## W3SeO12 in Pmm2
PBE results
remark: doubtful: it includes the strain energy of another functional's geometry
formation energy: -1.6 eV/atom

## TiSnSr2O6 in I4/m
HSE06 results
computed smallest valence-to-conduction band gap at the same k-point: 4.711 eV

## Ga3P2As in Imm2
PBEsol results
reciprocal of the direction-averaged inverse hole effective mass: 0.184 m₀
VRH shear modulus G: 49.82 GPa
Hill-averaged Young's modulus: 123.7 GPa
Poisson's ratio (Voigt–Reuss–Hill average): 0.241
Vickers hardness predicted by an empirical model: 7.522 GPa

## α′-InAg3, +2% uniaxial strain parallel to [001]
PBE results
remark: doubtful: the k-mesh, or the interpolation on it, may be too coarse
lowest ω_opt(Γ) (< 0 if imaginary): 81.13 cm-1

## In5PAs4 in I-4, -1% biaxial strain in the (001) plane
GFN1-xTB (tight binding) results
V/N: 28 Å^3/atom

## PbTeO3 in P21/m, -2% uniaxial strain parallel to [010]
r2SCAN results
remark: doubtful
reciprocal of the direction-averaged inverse hole effective mass: 1.546 m₀

## B27 TiSi, -3.6% uniaxial strain parallel to [010]
WC results
electronic DOS in a window of about ±0.2 eV centered on the Fermi energy: 0.358 states/eV per atom

## AuGa3 in Amm2
PBEsol results
cell parameter a: 5.971 Å
b-axis length: 2.862 Å
c: 8.214 Å
density: 9.609 g cm⁻³
mean distance to the closest neighbouring atom: 2.673 Å
minimum Au–neighbor distance d_min: 2.666 Å